Calculated properties

Zr$_{2}$Y$_{15}$N$_{19}$ (P4/mmm, tetragonal) | DFT (r2SCAN) | volume 15 Å³/atom
LiIn9SnSe4S12 (Pmm2) | r2SCAN+rVV10 | volume 24 Å³/atom
Fe3Sn (Pm-3m) | DFT (r2SCAN) | density 8.49 g/cm³ | energy above competing phases 96 meV/atom | cohesive energy 4.21 eV/atom | states at Fermi level 0.39 per eV per atom
Y$_{32}$ON$_{31}$ (Pm$\bar{3}$m, cubic), no spin | DFT (r2SCAN) | density 5.84 g/cm³ | cohesive energy 6.44 eV/atom | states at Fermi level 0.059 per eV per atom
AlMn$_{2}$La$_{2}$Na$_{2}$O$_{10}$ (I4mm, tetragonal) | DFT (r2SCAN) | theoretical band gap 0.0 eV
PrNiF6 (P-1) | r2SCAN+U (remark: 4f levels left out) | theoretical least direct gap 1.43 eV
Cu$_{48}$TcGe$_{7}$ (Pmm2, orthorhombic) | DFT (r2SCAN) | shear modulus 47 GPa | Young's modulus 128 GPa
Nb$_{10}$O$_{23}$ (C2/m, monoclinic), (110) face | DFT (r2SCAN) | surface energy 0.9 J/m2
CdAg$_{2}$GeS$_{4}$ (Pmn2$_{1}$, orthorhombic), (230) face | DFT (r2SCAN) (remark: perhaps lowered by a distortion) | surface energy 0.3 J/m2
Mo$_{3}$Sr$_{8}$BaO$_{18}$ (P1, triclinic) | hybrid DFT (HSE06) | theoretical band gap 3.6 eV
AlBeGdO$_{4}$ (Pnma, orthorhombic) | DFT (r2SCAN) | bulk modulus 179 GPa
Ba2CaH6 (Pnma) | hybrid DFT (HSE06) | theoretical least direct gap 3.67 eV | theoretical band gap with spin-orbit coupling 3.55 eV
CrCuK$_{2}$F$_{6}$ (Fm$\bar{3}$m, cubic) | r2SCAN+U | largest atomic moment 2.51 μB | magnetisation 0.00 T | lead of parallel spins over the best other order -1 meV per magnetic atom
Na2LiBa4AgTe4F4 (P-4m2), (102) surface | r2SCAN+rVV10 | surface energy 0.6 J/m2
OsSc$_{2}$Si$_{2}$ (P4/mbm, tetragonal) | DFT (r2SCAN) | volume 16 Å³/atom
BiY$_{3}$O$_{7}$ (P$\bar{1}$, triclinic), V$_{\mathrm{O}}^{×}$, O-rich | DFT (r2SCAN) | formation energy 1.7 eV